Simulation summary

With HSE06, we obtain for a •In≡P2O dangling bond with an added H, near the HfO2/InP(001) interface with In termination (1.0 Å into the InP from interface 2, the lower cation-terminated (001) face of InP against HfO2) (remark: one site in one model; a lower structure may be missing; not checked against measurements) a binding energy (positive if bound) relative to interstitial H 6.1 Å into the InP (Fermi level at mid-gap of InP) of -0.31 eV and a binding energy (positive if bound) relative to interstitial H 6.1 Å into the InP (Fermi level at the CBM of InP) of 0.89 eV.